Calculated properties

* Pt₈Ga (I4/mmm, #139): PET-OMat-S (machine-learned potential) elastic constant C44 67.87 GPa, Poisson's ratio (Hill average) 0.407, longitudinal speed of sound in a polycrystal 3.854 km/s, transverse speed of sound in a polycrystal 1.527 km/s, elastic Debye temperature 206.8 K
* Sr3TaN3 (Cmcm): evGW@r2SCAN calculated band gap 2.06 eV
* SrNi₂Ga₂, (101) film, around 12 Å in thickness, indices relative to the ordered structure's axes, outermost Ga exchanged for Al: HISS+SOC work function 4.10 eV
* LaCuZnGa₂ (I4̄m2, #119), Ni-for-Cu substitution, 1/5 substitution: DFT (PBEsol) density of states within about 0.4 eV of the Fermi level 0.500 states/eV per atom
* CaScCuSe₃ (P2₁/m, #11), (010) surface plane, 7.7 Å thick film: r2SCAN+D3(BJ) electron affinity 3.51 eV
* VCr₃Ru₄ (Im3̄m, #229): DFT (PBEsol) density 9.855 g/cm³, mean distance to the nearest neighbour 2.557 Å, lattice constant a 5.906 Å, mean distance from V to its 8 nearest neighbours 2.557 Å, mean distance from Cr to its 8 nearest neighbours 2.557 Å
* Ta2Pt (I4/mcm), (101) surface, 12.0 Å film: DFT (r2SCAN) surface energy 2.71 J/m²
* MnCoGa2 (P4/mmm): DFT (r2SCAN) (remark: doubtful) lattice constant a 2.806 Å, lattice constant c 6.499 Å
* CuMn₂Sn₂ (Pmma, #51): DFT (PBEsol) density of states within about 0.4 eV of the Fermi level 0.614 states/eV per atom, spin polarisation near the Fermi level -5.09 %, shear modulus (Hill average) 50.91 GPa, Young's modulus (Hill average) 133.1 GPa, largest spin moment on one atom 2.452 μB, Poisson's ratio (Hill average) 0.307
* Mn5Si3-type Y₅Si₃, Ba-for-Y substitution (15-fold site), 1/20 substitution: AM05 density of states within about 0.4 eV of the Fermi level 0.698 states/eV per atom
* LaNi4Zn8 (C2/m): r2SCAN+SOC density of states within about 0.4 eV of the Fermi level 0.540 states/eV per atom
* orthorhombic FeSi₂, Ni-for-Si substitution (site 2 of 2), 1/16 substitution: vdW-DF2 (remark: doubtful: it includes the strain energy of another functional's geometry) substitution energy 0.99 eV
* In₃GaN₄ (R3̄m, #166): DFT (PBEsol) volume 11.8 Å³ per atom
* Ga2Al2PAs3 (Amm2), neutral As vacancy (site 1 of 2), 32-atom cell: DFT (r2SCAN) mean outward shift of the defect site's first shell of neighbours -0.202 Å, largest shift of a host atom 0.599 Å
* BaYIn₂ (P4/mmm, #123), La-for-Ba substitution, 1/8 substitution: DFT (PBEsol) density of states within about 0.4 eV of the Fermi level 0.682 states/eV per atom
* YZrB₄ (P6/mmm, #191), neutral B vacancy, 24-atom host supercell: DFT (r2SCAN) density of states within about 0.4 eV of the Fermi level 0.275 states/eV per atom
* Ru₄Ir₄Co, (100) film, around 8 Å in thickness, indices relative to the ordered structure's axes, outermost Ir exchanged for Rh: DFT (r2SCAN) density of states within about 0.2 eV of the Fermi level 1.145 states/eV per atom, spin polarisation near the Fermi level -13.67 %, largest spin moment on one atom 1.876 μB
* TiV₂Mn (Immm, #71), (100) surface plane, 8.8 Å thick film: WC density of states within about 0.2 eV of the Fermi level 1.055 states/eV per atom, spin polarisation near the Fermi level 21.51 %, largest spin moment on one atom 2.741 μB
* Ti2SiMoC4 (P3m1), N substituting for C (next to 1 Si and 3 Ti), 1 in 16: LAK density of states within about 0.4 eV of the Fermi level 0.332 states/eV per atom
* Bi2Te3-type In₂Te₃ (R3̄m, #166), Ge-for-In substitution, 1/14 substitution: rVV10 density of states within about 0.4 eV of the Fermi level 0.407 states/eV per atom
* Au2AgZn (P4/mmm), (110) surface, 4.2 Å film: r2SCAN+D3(BJ) surface energy 1.24 J/m²
* Ca₃PdZn₈ (C2/m, #12), (100) surface plane, 4.4 Å thick film: DFT (PBEsol) work function 3.40 eV
* VGe2 (I4/mmm), neutral O interstitial, 27-atom cell: DFT (r2SCAN) density of states within about 0.4 eV of the Fermi level 0.449 states/eV per atom
* orthorhombic PtSi, Re-for-Pt substitution, 1/16 substitution: DFT (PBEsol) density of states within about 0.4 eV of the Fermi level 0.246 states/eV per atom